Formula & Symmetry & Theory & Remark & Result \\
\hline
Sc3V3CH & Cm & r2SCAN & the magnetic order is undecided & largest local moment 1.93 μ_B; magnetic polarization J 0.10 T; spin polarization ratio at the Fermi energy (absolute value) 45 % \\
ErLa$_{3}$O$_{17}$Sm$_{2}$Th$_{5}$ & R3m, no. 160 & r2SCAN0 & 4f moments left out & largest local moment 0.22 μ_B; magnetic polarization J 0.05 T \\
IrO$_{5}$Y$_{2}$ & Pnma, no. 62 & r2SCAN & the magnetic order is undecided & largest local moment 0.06 μ_B; magnetic polarization J 0.02 T; spin polarization ratio at the Fermi energy (absolute value) 9 %; energy change from FM to the most stable non-FM ordering -39 meV per magnetic atom \\
Ag$_{2}$CuF$_{6}$ & P2$_{1}$/c, no. 14 & PBE0 & - & largest local moment 0.80 μ_B; magnetic polarization J 0.00 T; energy change from FM to the most stable non-FM ordering -41 meV per magnetic atom \\
Al$_{2}$N$_{4}$NiZr & Pm, no. 6 & r2SCAN & - & largest local moment 1.50 μ_B; magnetic polarization J 0.00 T; spin polarization ratio at the Fermi energy (absolute value) 48 %; energy change from FM to the most stable non-FM ordering -131 meV per magnetic atom \\
Fe3Co3Be2 & P4mm & revTPSS & - & largest local moment 2.60 μ_B; magnetic polarization J 1.57 T; spin polarization ratio at the Fermi energy (absolute value) 29 %; energy change from FM to the most stable non-FM ordering 21 meV per magnetic atom \\
Br$_{2}$I$_{3}$La$_{2}$ & P2$_{1}$/m, no. 11 & r2SCAN+D4 & the magnetic order is undecided & largest local moment 0.19 μ_B; magnetic polarization J 0.00 T; energy change from FM to the most stable non-FM ordering -1 meV per magnetic atom \\
BiIrO$_{6}$Sc & P312, no. 149 & r2SCAN+rVV10 & - & largest local moment 0.94 μ_B; magnetic polarization J 0.00 T \\
Ag$_{2}$FeMg & Pmma, no. 51 & r2SCAN & the magnetic order is undecided & largest local moment 3.05 μ_B; magnetic polarization J 0.51 T; spin polarization ratio at the Fermi energy (absolute value) 44 %; energy change from FM to the most stable non-FM ordering 0.0 meV per magnetic atom \\
MgNi$_{5}$Sc & R-3m, no. 166 & r2SCAN & the magnetic order is undecided & largest local moment 0.44 μ_B; spin polarization ratio at the Fermi energy (absolute value) 39 % \\
AuPd$_{2}$V & I4/mmm, no. 139 & LDA & - & largest local moment 1.10 μ_B; magnetic polarization J 0.00 T; spin polarization ratio at the Fermi energy (absolute value) 0.00 %; energy change from FM to the most stable non-FM ordering -15 meV per magnetic atom \\
Nb4Mn2FeBe6 & R-3m & r2SCAN & - & largest local moment 3.21 μ_B; magnetic polarization J 0.00 T; spin polarization ratio at the Fermi energy (absolute value) 0.00 %; energy change from FM to the most stable non-FM ordering -111.6 meV per magnetic atom \\